{"formula": "Ni3InN", "sg": "Pm-3m", "case": "(111)-oriented surface, NSP calculation", "xc": "DFT (r2SCAN)", "workfunction [eV]": 4.85}
{"formula": "ScAg3Hg2", "sg": "C2/m", "case": "(100)-oriented surface", "xc": "DFT (r2SCAN)", "workfunction [eV]": 4.27}